When the (Al_Ti + V_O) complex in antiferrodistortive SrTiO₃ (charge +1, on the O site with 2 Ti at 1.96 Å and 4 Sr at 2.76 Å, atom: O with 1 Al at 1.78 Å, 1 Ti at 1.93 Å and 4 Sr at 2.75 to 2.80 Å, 1.8 Å from the defect) is calculated with r2SCAN ΔSCF (remark: such values missed their lab check), the O 1s BE shift referenced to the same crystallographic site in the pristine host is 0.40 eV, the O 1s XPS chemical shift vs. the mean of all oxygen sites in the defect-free crystal is 0.41 eV, the O 1s BE shift due to initial-state effects, relative to the same lattice site in the pristine bulk is -0.03 eV and the screening contribution to the O 1s binding-energy shift with respect to the corresponding site in the pristine crystal is 0.43 eV.

We ran r2SCAN ΔSCF on an O atom (neighbours Ga at 2.00 Å (which has 4 O), Ga at 2.01 Å (6 O), In at 2.18 Å (5 O), In at 2.22 Å (5 O); 2.34 Å from the defect) at interstitial H (charge -1; as H on metal; nearest metals Ga at 1.8 Å, In at 1.9 Å, Ga at 2.5 Å, Ga at 2.9 Å and Ga at 3.1 Å) in amorphous In-Ga oxide (In:Ga = 2:1) (remark: not checked against measurements; a learned potential made the glass; usually not the lowest form at this charge; without the cell's charged background, about 0.2 eV higher per unit of positive charge) and found that its oxygen 1s core-level binding energy minus its mean value in the film without defects is -0.22 eV.

When an O atom (bonded to 3 Hf at 2.04 to 2.15 Å; 4.3 Å into the amorphous HfO2 from the interface) in a stack of amorphous HfO₂/amorphous In₃GaZn₂O₈ heterostructure is calculated with HSE06 ΔSCF (remark: atoms' shifts narrowly missed their lab check; one small model of the interface), the core-level shift (CLS) of O 1s from its mean binding energy at interior sites of the amorphous HfO₂ is 0.08 eV.

We ran HSE06 ΔSCF on r2SCAN geometries on an O atom (neighbours Ga at 1.83 Å (which has 4 O), Ga at 1.83 Å (4 O), Ga at 1.98 Å (5 O)) in Ga-Zn-O in the amorphous phase (Ga:Zn at. ratio 5:1) (non-defective cell, melt-quench realization 7) (remark: not checked against measurements; a learned potential made the glass) and found that its oxygen 1s core-level binding energy minus its mean value in the film without defects is 0.36 eV.

When an O atom (bonded to 1 Si at 1.70 Å and 2 Al at 1.90 to 1.96 Å; 2.7 Å from the defect's centre; 0.8 Å into the amorphous Al2O3 from the interface at the Si face (0001) of 4H-SiC) at interstitial H (charge -1; 2.8 Å into the amorphous Al2O3 from the interface at the Si face (0001) of 4H-SiC) in a stack of Al₂O₃/4H-SiC(0001) stack is calculated with HSE06 ΔSCF (remark: atoms' shifts narrowly missed their lab check; one small model of the interface; includes a wider rearrangement of the stack; atoms move off their sites), the defect-induced shift in the O 1s binding energy of the same atom is 1.29 eV.

When a random atom in amorphous phase of In-Ga-Zn-O with 5:1:3 cation stoichiometry (defects: none) is calculated with HSE06 ΔSCF on r2SCAN geometries (remark: not checked against measurements; a learned potential made the glass), the O 1s XPS binding energy shift from the oxygen average of the defect-free film, mean of the 8 sites coordinated to 3 In and 1 Zn is -0.11 eV, the average O 1s binding energy shift of the 3 O atoms coordinated by 1 In, 1 Ga and 2 Zn, with respect to the O average in the defect-free film is 0.23 eV, the O 1s XPS binding energy shift from the oxygen average of the defect-free film, mean of the 3 sites coordinated to 1 In and 3 Zn is -0.06 eV, the average Zn 2p binding energy shift of 12 sites with respect to the Zn average in the defect-free film is -0.06 eV and the XPS binding-energy shift of Zn 2p from the zinc average in the defect-free film (lowest value among 12 sites) is -0.42 eV.

We ran PBEsol ΔSCF on HSE06 geometries on an O atom (bonded to 1 Si at 1.69 Å and 2 Hf at 2.08 to 2.31 Å; 2.5 Å from the defect's centre; 0.2 Å into the amorphous SiO2 from the SiO2/HfO2 interface nearest the channel's upper face) at an O vacancy (charge 0; 2.1 Å into the amorphous SiO2 from the SiO2/HfO2 interface nearest the channel's upper face) in a stack of HfO₂/SiO₂ (IL)/Si(001) (remark: atoms' shifts narrowly missed their lab check; one small model of the interface) and found that its O 1s core-level shift relative to the mean binding energy inside the defect-free amorphous SiO₂ on the channel's upper face is -0.51 eV, its initial-state (ground-state) contribution to the O 1s CLS vs. the mean line in defect-free amorphous SiO₂ on the upper face of the channel is 0.33 eV and its screening part of the O 1s core-level binding-energy shift vs. the average line in defect-free a-SiO₂ on the channel's upper face is -0.84 eV.

When the (Ga_Zr + La_Zr) complex in monoclinic ZrO₂ (P2₁/c, No. 14) (charge -2, atom: O with 1 Ga at 1.89 Å, 1 Zr at 2.06 Å and 1 La at 2.30 Å, 1.9 Å from the defect) is calculated with PBEsol ΔSCF on r2SCAN geometries (remark: such values missed their lab check), the O 1s BE shift referenced to the same crystallographic site in the pristine host is -0.74 eV and the O 1s XPS chemical shift vs. the mean of all oxygen sites in the defect-free crystal is -0.96 eV.

We ran LAK ΔSCF on r2SCAN geometries on an O atom (neighbours Ga at 1.84 Å (which has 4 O), Ga at 1.92 Å (3 O), Zn at 1.98 Å (5 O); 2.86 Å from the defect) at an O vacancy holding one H (charge -1; as H on metal; the missing O was bonded to 1 Ga and 2 Zn; nearest metals Ga at 1.6 Å, Zn at 1.7 Å, Zn at 2.3 Å, Zn at 3.1 Å and Zn at 3.2 Å) in amorphous phase of In-Ga-Zn-O with 1:1:4 cation stoichiometry (remark: not checked against measurements; a learned potential made the glass; metals trap two of the electrons, and in HSE06 such forms are almost never as stable as charge +1; without the cell's charged background, about 0.2 eV higher per unit of positive charge) and found that its oxygen 1s core-level binding energy minus its mean value in the film without defects is -0.04 eV.

When an O atom (bonded to C and Si, and to Ta of the surface; O-C 1.43 Å, O-Si 1.84 Å, O-surface Ta 2.21 Å; one of 2 alike) of intact adsorbed Si(OEt)4 on uncovered, distorted (100) face of TaN in its cubic phase (adsorbate coverage of 0.65 per nm²) is calculated with PBEsol ΔSCF on r2SCAN+rVV10 geometries (remark: not checked against measurements; the thin slab distorts; the surface is metastable, as it has a lower form; the slab is probably too thin, so it may be 0.4 eV off; the hole is probably overscreened in this small cell), the core-level O 1s binding-energy shift (relative to O bonded to C and Si in gaseous Si(OEt)4, after adding the adsorbate-free surface's work function) is -1.19 eV.

We ran HSE06 ΔSCF on r2SCAN geometries on Re on Ga's site in β-Ga2O3 (C2/m) (charge +4, on the Ga site with 4 O at 1.84 to 1.87 Å, atom: O with 1 Re at 1.74 Å, 1.7 Å from the defect) (remark: such values missed their lab check) and found that its O 1s BE shift referenced to the same crystallographic site in the pristine host is 2.97 eV and its O 1s XPS chemical shift vs. the mean of all oxygen sites in the defect-free crystal is 3.07 eV.

We ran r2SCAN ΔSCF on a vacancy of Sc next to interstitial H in cubic Sc2O3 (Ia-3) (charge 0, on the Sc site with 6 O at 2.08 to 2.16 Å, atom: O with 3 Sc at 2.01 to 2.04 Å, 2.4 Å from the defect) (remark: such values missed their lab check) and found that its O 1s binding energy shift with respect to the pristine bulk is -0.72 eV, its initial-state contribution to the O 1s core-level shift relative to the perfect crystal is -0.67 eV and its ΔEB(O 1s) due to final-state effects (vs. the pristine host) is -0.05 eV.

When Y on La's site next to interstitial O in hexagonal La2O3 (P-3m1) (charge +2, on the O site with 4 La at 2.37 to 2.45 Å, atom: O with 1 O at 1.48 Å and 5 La at 2.54 to 3.03 Å, bonded to the defect's own O) is calculated with HSE06 ΔSCF on r2SCAN geometries (remark: such values missed their lab check), the O 1s BE shift referenced to the same crystallographic site in the pristine host is 3.59 eV and the O 1s XPS chemical shift vs. the mean of all oxygen sites in the defect-free crystal is 3.33 eV.

When an O atom (neighbours Zn at 1.99 Å (which has 4 O), Zn at 2.00 Å (4 O), In at 2.09 Å (4 O), In at 2.23 Å (5 O); 2.73 Å from the defect) at interstitial H (charge -1; as H on metal; nearest metals In at 1.8 Å, Zn at 2.7 Å, In at 2.8 Å, Zn at 2.9 Å and Zn at 2.9 Å) in In-Zn-O in the amorphous phase (In:Zn at. ratio 1:5) is calculated with r2SCAN ΔSCF (remark: not checked against measurements; a learned potential made the glass; usually not the lowest form at this charge; includes a lasting rearrangement of the glass; without the cell's charged background, about 0.2 eV higher per unit of positive charge), the oxygen 1s core-level binding energy minus its mean value in the film without defects is 0.36 eV.

We ran HSE06 ΔSCF on r2SCAN geometries on an O atom (neighbours Ga at 1.85 Å (which has 4 O), Zn at 1.93 Å (4 O), In at 2.12 Å (4 O); 2.63 Å from the defect) at an O vacancy (charge +2; the missing O was bonded to 2 Ga; nearest metals Ga at 1.6 Å, Ga at 2.7 Å, Zn at 2.8 Å, Ga at 3.1 Å and In at 3.5 Å) in amorphous phase of In-Ga-Zn-O with 1:3:2 cation stoichiometry (remark: not checked against measurements; a learned potential made the glass; includes a lasting rearrangement of the glass; without the cell's charged background, about 0.2 eV higher per unit of positive charge) and found that its oxygen 1s core-level binding energy minus its mean value in the film without defects is 0.04 eV.

When an O atom (of a hydroxyl; neighbours Zn at 1.93 Å (which has 4 O), In at 2.27 Å (7 O), Zn at 2.36 Å (5 O); H at 0.986 Å; 0.99 Å from the defect) at interstitial H (charge -1; as a hydroxyl; nearest metals Zn at 2.2 Å, Zn at 2.4 Å, Zn at 2.5 Å, In at 2.7 Å and In at 2.7 Å) in In-Zn-O in the amorphous phase (In:Zn at. ratio 1:2) is calculated with HSE06 ΔSCF on r2SCAN geometries (remark: a learned potential made the glass; metals trap two of the electrons, and in HSE06 such forms are almost never as stable as charge +1; includes a lasting rearrangement of the glass; without the cell's charged background, about 0.2 eV higher per unit of positive charge), the oxygen 1s core-level binding energy minus its mean value in the film without defects is 0.68 eV.